Computed values

At the rev-vdW-DF2//r2SCAN+rVV10 level, Cl adsorbed on clean Al(110), coverage 8.9 nm⁻² (periodic surface cell, 0.90 nm² in area) (remark: a rebuilt layer, which a real surface needn't reach; r2SCAN+rVV10 missed its lab check on level shifts) shows a work function of 5.39 eV and a change in work function from the unmodified surface of 1.13 eV.
According to optB88-vdW, SiH2I2 adsorbed on bare C54-TiSi2(001) (coverage 0.64 per nm², intact) (remark: not checked against measurements; the thin slab distorts; the surface is metastable, as it has a lower form; at best metastable, as a reacted form is lower in r2SCAN+rVV10) has an adsorption energy (negative if bound) of -1.44 eV.